## Al2SbAs [P-4m2, no. 115], point defect Cl(i), atomically ordered alloy
HSE06 results
distance from the Cl atom to its nearest neighbour, Al (charge +1): 2.26 Å
distance from the Cl atom to its nearest neighbour, Al (charge -1): 2.44 Å